{"formula": "Sc₅Si₄", "sg": "Pnma", "xc": "DFT-r2SCAN", "D_calc [g/cm³]": 3.28, "E_compound − E_competing phases [meV/atom]": 21, "energy of cohesion [eV per atom]": 5.13, "DOS(E_F) [per eV per atom]": 0.75}
{"formula": "Ag₂MgSiSe₃S", "sg": "Cm", "xc": "DFT-r2SCAN", "D_calc [g/cm³]": 4.61, "E_compound − E_competing phases [meV/atom]": 53, "energy of cohesion [eV per atom]": 3.47}
{"formula": "RbNd₂AgS₄", "sg": "Cmcm", "xc": "r²SCAN+rVV10", "D_calc [g/cm³]": 4.85, "E_compound − E_competing phases [meV/atom]": 0}
{"formula": "NbMnP", "sg": "Pnma", "xc": "DFT-r2SCAN", "D_calc [g/cm³]": 7.34, "E_compound − E_competing phases [meV/atom]": -68, "energy of cohesion [eV per atom]": 5.21, "DOS(E_F) [per eV per atom]": 0.51}
{"formula": "In₂V₂O₇", "sg": "C2/m", "xc": "r²SCAN+U", "D_calc [g/cm³]": 5.02, "E_compound − E_competing phases [meV/atom]": 26}
{"formula": "CaBe₂N₂", "sg": "I4/mcm", "xc": "DFT-r2SCAN", "D_calc [g/cm³]": 2.73, "E_compound − E_competing phases [meV/atom]": -92, "energy of cohesion [eV per atom]": 5.13}
{"formula": "Pr₄PdHg", "sg": "F4̄3m", "xc": "r²SCAN+rVV10", "D_calc [g/cm³]": 8.26, "E_compound − E_competing phases [meV/atom]": 8, "DOS(E_F) [per eV per atom]": 0.72}
{"formula": "La₇Cu₁₆NiO₃₂", "sg": "P1", "xc": "r²SCANh", "D_calc [g/cm³]": 6.48, "E_compound − E_competing phases [meV/atom]": 32}
{"formula": "Ta₃Ru₃Pt₂", "sg": "Pmmm", "xc": "DFT-r2SCAN", "D_calc [g/cm³]": 16.66, "E_compound − E_competing phases [meV/atom]": 29, "energy of cohesion [eV per atom]": 7.30, "DOS(E_F) [per eV per atom]": 0.67}
{"formula": "TiNb₄C₄", "sg": "I4/m", "xc": "DFT-PBEsol", "D_calc [g/cm³]": 7.20, "E_compound − E_competing phases [meV/atom]": 18, "DOS(E_F) [per eV per atom]": 0.52}
{"formula": "Na2NiSnO4", "sg": "P2/m", "xc": "r²SCAN+U", "D_calc [g/cm³]": 5.32, "E_compound − E_competing phases [meV/atom]": 9}
{"formula": "RuSb₇As₂₄Te₄₈", "sg": "Cm", "xc": "r²SCAN+rVV10", "D_calc [g/cm³]": 5.97, "E_compound − E_competing phases [meV/atom]": 39, "energy of cohesion [eV per atom]": 2.76, "DOS(E_F) [per eV per atom]": 0.16}
{"formula": "CaMg₈Ga₄", "sg": "I4/mmm", "xc": "r²SCAN+rVV10", "D_calc [g/cm³]": 3.16, "E_compound − E_competing phases [meV/atom]": 46, "energy of cohesion [eV per atom]": 2.39, "DOS(E_F) [per eV per atom]": 0.34}
{"formula": "CdAlSbTe", "sg": "R3m", "xc": "r²SCAN+rVV10", "D_calc [g/cm³]": 5.11, "E_compound − E_competing phases [meV/atom]": 15, "energy of cohesion [eV per atom]": 2.96}
{"formula": "LiAl₂Te₃I", "sg": "Cm", "xc": "r²SCAN+rVV10", "D_calc [g/cm³]": 4.19, "E_compound − E_competing phases [meV/atom]": 20, "energy of cohesion [eV per atom]": 3.33}
{"formula": "Y₈MnSc₇O₂₄", "sg": "P1̄", "xc": "r²SCAN0", "D_calc [g/cm³]": 5.07, "E_compound − E_competing phases [meV/atom]": 23}
{"formula": "NbMn₃Pd₁₂", "sg": "P4/mmm", "xc": "DFT-r2SCAN", "D_calc [g/cm³]": 10.64, "E_compound − E_competing phases [meV/atom]": 10, "energy of cohesion [eV per atom]": 4.48, "DOS(E_F) [per eV per atom]": 0.55}
{"formula": "Li₄ZrTiN₄", "sg": "P3̄m1", "xc": "DFT-r2SCAN", "D_calc [g/cm³]": 3.92, "E_compound − E_competing phases [meV/atom]": 39, "energy of cohesion [eV per atom]": 4.83}
{"formula": "TaBSe", "sg": "R3̄m", "xc": "r²SCAN+rVV10", "D_calc [g/cm³]": 9.97, "E_compound − E_competing phases [meV/atom]": -36, "energy of cohesion [eV per atom]": 6.66, "DOS(E_F) [per eV per atom]": 0.16}
{"formula": "LiSr₂Ga₇", "sg": "P4̄m2", "xc": "DFT-r2SCAN", "D_calc [g/cm³]": 5.34, "E_compound − E_competing phases [meV/atom]": 17, "energy of cohesion [eV per atom]": 2.98, "DOS(E_F) [per eV per atom]": 0.26}
{"formula": "NdH₂Cl", "sg": "R3̄m", "xc": "r²SCAN+rVV10", "D_calc [g/cm³]": 4.69, "E_compound − E_competing phases [meV/atom]": -20}
{"formula": "La₂Rh₄Sb₃", "sg": "Cmce", "xc": "DFT-r2SCAN", "D_calc [g/cm³]": 9.43, "E_compound − E_competing phases [meV/atom]": 44, "energy of cohesion [eV per atom]": 5.01, "DOS(E_F) [per eV per atom]": 0.62}
{"formula": "BaCu₂Ga", "sg": "R3̄m", "xc": "DFT-r2SCAN", "D_calc [g/cm³]": 6.17, "E_compound − E_competing phases [meV/atom]": 5, "energy of cohesion [eV per atom]": 3.42, "DOS(E_F) [per eV per atom]": 0.45}
{"formula": "Ba2GeS4", "sg": "P21/m", "xc": "DFT-r2SCAN", "D_calc [g/cm³]": 4.02, "E_compound − E_competing phases [meV/atom]": -33, "energy of cohesion [eV per atom]": 4.54, "expt.": "Ba2GeS4 (orthorhombic, Pnma): density 4.19 g/cm³ (calculated from X-ray cell)"}
{"formula": "Er2RuZn3", "sg": "R-3m", "xc": "DFT-r2SCAN", "D_calc [g/cm³]": 9.94, "E_compound − E_competing phases [meV/atom]": 2, "DOS(E_F) [per eV per atom]": 0.48}
{"formula": "Mn₇AuN₂", "sg": "P4/mmm", "xc": "DFT-r2SCAN", "D_calc [g/cm³]": 7.91, "E_compound − E_competing phases [meV/atom]": -8, "energy of cohesion [eV per atom]": 3.97, "DOS(E_F) [per eV per atom]": 0.28}
{"formula": "Pd₂TiIn", "sg": "Fm3̄m", "xc": "r²SCAN+rVV10", "D_calc [g/cm³]": 9.62, "E_compound − E_competing phases [meV/atom]": -29, "energy of cohesion [eV per atom]": 4.74, "DOS(E_F) [per eV per atom]": 0.83}
{"formula": "ScCo6As4", "sg": "P-6m2", "xc": "DFT-r2SCAN", "D_calc [g/cm³]": 8.17, "E_compound − E_competing phases [meV/atom]": 58, "energy of cohesion [eV per atom]": 4.33, "DOS(E_F) [per eV per atom]": 0.40}
{"formula": "RbLiMoO₄", "sg": "Cc", "xc": "DFT-r2SCAN", "D_calc [g/cm³]": 3.25, "E_compound − E_competing phases [meV/atom]": -13, "energy of cohesion [eV per atom]": 5.07}
{"formula": "ZnBe2Te3", "sg": "Cc", "xc": "r²SCAN+rVV10", "D_calc [g/cm³]": 5.34, "E_compound − E_competing phases [meV/atom]": 9, "energy of cohesion [eV per atom]": 3.30}
{"formula": "PdBi₃", "sg": "Im3̄", "xc": "DFT-r2SCAN", "D_calc [g/cm³]": 10.09, "E_compound − E_competing phases [meV/atom]": 27, "energy of cohesion [eV per atom]": 2.86, "DOS(E_F) [per eV per atom]": 0.50}
{"formula": "CuZn₂AlS₄", "sg": "I4̄2m", "xc": "DFT-r2SCAN", "D_calc [g/cm³]": 3.83, "E_compound − E_competing phases [meV/atom]": 1, "energy of cohesion [eV per atom]": 3.75}